Simulation summary

Task: estimate the r2SCAN meta-GGA result for ZrAuCu$_4$ (space group F$\bar{4}$3m, No. 216).
Answer: unit-cell parameter a 6.920 Å, mass per unit volume 10.87 g/cm3 and average nearest-neighbor distance 2.582 Å

Q: What does DFT (PBEsol) give for NaAlSe$_2$ (space group R$\bar{3}$m, No. 166)?
A: The orientationally averaged effective hole mass (harmonic average) is 0.530 m0, the G$_{Hill}$ is 33.42 GPa, the isotropic Young's modulus in the Voigt–Reuss–Hill (VRH) scheme is 82.44 GPa, the elastic stiffness constant C$_{11}$ is 115.2 GPa and the elastic stiffness constant C$_{12}$ is 33.22 GPa.